r2SCAN run on AlTi₂C (P6₃/mmc), chlorine trapped by the carbon vacancy, Cl next to 6 Ti finished: smallest ħω of the three localized Cl modes in a rigid host lattice = 43 meV, Cl vibrational energy ħω (middle of three modes, frozen host lattice) = 51 meV, highest vibrational mode energy ħω of Cl (host atoms fixed) = 51 meV
DD-r2SCAN run on GaN, boron–lithium defect pair (B_{Ga}–Li_{Ga}), net spin 1 μB at charge -1 and 0 μB at charge -2 (remark: such barriers missed their lab check, and real ones can be far lower) finished: classical barrier for electron capture at charge state -1 (configuration-coordinate diagram) = 0.38 eV, Marcus barrier for electron capture in charge state -1 = 0.42 eV, Marcus-theory energy barrier to hole capture, initial charge -2 = 0.22 eV
r2SCAN+rVV10 run on Ta(NtBu)(NEt2)3 adsorbed on bare bixbyite In2O3(111), coverage 0.56 per nm², intact finished: surface distortion energy = 0.79 eV, molecular deformation energy on adsorption = 1.79 eV, interaction energy (E_int) of the distorted fragments, adsorbate and surface = -5.20 eV, adsorption energy contribution from nonlocal vdW correlation = -1.42 eV
r2SCAN+rVV10 run on OH-terminated α-cristobalite SiO₂(101) with 4.9 OH nm⁻² as single silanols, reaction La-O-H* + InMe3 → La-O-InMe2* + CH4 (next cycle's ligand exchange; following O-H* + LaCp3 → O-La(C5H5)2* + CpH and then O-La(C5H5)2* + H2O → O-La(C5H5)(OH)* + CpH and then O-La(C5H5)(OH)* + H2O → O-La(OH)2* + CpH; the grafted La is bonded to two O and two OH of the surface), 1.63 nm² cell (remark: this method missed its lab check on barriers; a higher saddle may lie on the way; the reference surface relaxed to a lower form; the starting fragment isn't quite the equation's) finished: reaction barrier with respect to the adsorbed initial state = 0.93 eV, ΔE_TS (vs. separated reactants) = -0.30 eV, reverse barrier height measured from the adsorbed product state = 1.63 eV
harmonic transition-state theory on rev-vdW-DF2 run on reaction Al(CH₃CH(CH₂)CH₃)Br₂* → AlBr₂* + CH₃CH(CH₂)CH₃* on Al-terminated D023-ZrAl₃(110) (remark: this method missed its lab check on barriers) finished: log10(k_f/s⁻¹) at 200 °C = 8.1, log10(k_f/s⁻¹) at 300 °C = 8.8, log10(k_f/s⁻¹) at 400 °C = 9.3, log10 of the reverse rate coefficient in s⁻¹ per surface site at 300 °C, for unit coverages of the reacting species = 10.2, log10 of the reactive uptake coefficient per gas-surface collision at T = 300 °C = 0.0
LAK on r2SCAN geometries run on amorphous oxide with a metal composition of In:Ga:Zn = 3:2:1, In atom (bonded to 5 O; 3.20 Å from the defect) at an O vacancy (charge +2; the missing O was bonded to 2 In, 1 Ga and 1 Zn; nearest metals In at 2.5 Å, Zn at 2.5 Å, In at 2.6 Å, Ga at 3.1 Å and Ga at 3.1 Å) (remark: such values missed their lab check, which had only other elements; a learned potential made the glass) finished: ¹¹⁵In nuclear quadrupole coupling constant (C_Q) = -152 MHz
DD-r2SCAN run on alpha-Al2O3 (R-3c), vanadium (V, which isn't a vacancy) on Al's site, net spin 0 μB at charge +2 and 1 μB at charge +1 finished: double donor level (1+/2+) above E_v = 1.86 eV, double donor level (1+/2+) below E_c = 8.28 eV
rev-vdW-DF2 run on bare Ag(111), ordered monolayer of the carboxylic acid C13H23F3O2 (R-COOH → RCOO* + ½ H2, R = 12,12,12-trifluorododecyl) (remark: not checked against measurements; a small difference, which magnifies errors) finished: differential reaction energy per molecule from 3.47 to 3.97 molecules/nm² (negative = favorable) = -1.2 eV, differential reaction energy per molecule from 3.97 to 4.63 molecules/nm² (negative = favorable) = -0.9 eV
HSE06 ΔSCF on r2SCAN+rVV10 geometries run on amorphous Ta2O5 with 4.7 OH per nm², Hf atom (in C6H17HfN2O; bonded to 2 N and O, and to 2 O of the surface) of the adsorbed product of the step O-Hf(NEtMe)3* + H2O → O-Hf(NEtMe)2(OH)* + HNEtMe (earlier: Hf(NEtMe)4 binds at O-H and loses NEtMe as HNEtMe), coverage 0.79 per nm² (remark: not checked against measurements; one small patch, and a learned potential made the glass; the surface is metastable, as it has a lower form; the product may have lower forms; less sure for a transition metal in a compound) finished: Hf 4f7/2 binding energy minus that of Hf coordinated to 4 N in gas-phase TEMAHf = 0.33 eV
a mean-field microkinetic model on RPBE//rev-vdW-DF2 (worse than guessing on published processes) run on thermal ALD of Ru on Ru(101̄1) from Ru(PhEt)(chd), then O₃, then H₂, doses: 10 Pa for 2 s then 100 Pa for 10 s then 100 Pa for 10 s, with 5 s purges, PhEt: ethylbenzene, chd: 1,3-cyclohexadiene (remark: this model missed its lab check; the model has no sink for the precursor's carbon, so any that stays limits growth; saturation is unsure, as dense layers rebuild the surface; etching; that may be false, as this functional puts deposition too far uphill) finished: net Ru GPC at 300 °C = -0.20 atoms/nm²
r2SCAN run on a-Ga-Zn-O (cation ratio Ga:Zn = 5:1), O atom (bonded to 3 Ga; 2.74 Å from the defect) at an O vacancy with two H 2.7 and 4.2 Å away (charge +2; as one H on metal and a hydroxyl; the missing O was bonded to 3 Ga; the metals nearest to the vacant site are Ga at 2.0 Å, Ga at 2.1 Å, Ga at 2.4 Å, Ga at 2.8 Å and Ga at 3.4 Å) (remark: not checked against measurements; a learned potential made the glass; without the cell's charged background, about 0.2 eV higher per unit of positive charge; with the core hole its sign may differ) finished: initial-state O 1s binding energy relative to the average for oxygen in the defect-free film = 0.85 eV, initial-state chemical shift of the O 1s XPS binding energy from the same atom's defect-free value = 0.14 eV
r2SCAN ΔSCF on r2SCAN+rVV10 geometries run on bare Cu(100), O atom (in C6H5CoO; bonded to C, and to Cu of the surface) of the adsorbed product of the step CoCp(CO)2 → Co(C5H5)(CO)* + CO*, coverage 0.99 per nm² (remark: not checked against measurements; the product may have lower forms) finished: E_B(O 1s) plus adsorbate-free surface work function, minus E_B of O bonded to C in gaseous CoCp(CO)2 = -2.98 eV, initial-state part of the O 1s shift (relative to O bonded to C in gaseous CoCp(CO)2, after adding the adsorbate-free surface's work function) = 0.05 eV, final-state (screening) part of the O 1s shift (relative to O bonded to C in gaseous CoCp(CO)2, after adding the adsorbate-free surface's work function) = -3.03 eV